Q: What does AM05 give for V6Mo3MnCr2 (Cmmm, no. 65) (remark: doubtful: it includes the strain energy of another functional's geometry)?
A: The mixing enthalpy with respect to P4/mmm V2MoCr and P4/mmm V2MoMn is -6.391 meV/atom.